DFT results

Formula	Symmetry	System	Functional	Theoretical band gap [eV]
C₄H₁₂F₄O₂Se₂Pb₂	P1̄	pressure: 4.5 GPa	r²SCAN+rVV10+SOC	3.9